Calculated properties

Rb<sub>3</sub>Ag<sub>2</sub>CaF<sub>9</sub> (space group P-3m1) | hybrid DFT (HSE06) | sizes of the largest moments within atomic spheres (Ag) 0.63 μB | sizes of the largest moments within atomic spheres (F) 0.10 μB